Formula  Method  Remark  Energy of adsorption from the free atom (negative for stable adsorption) [eV]
single Mo adatom on the Cu(111) surface alloy with 25 at.% Sn in the outermost layer  PBEsol  the same calculation in r2SCAN+rVV10 missed its lab check on metal adatoms; functionals disagree on its spin; the added element's arrangement is assumed  -3.330